At the DFT-PBEsol level, a sheet of InSSbSeTe shows a calculated band gap of 0.7 eV.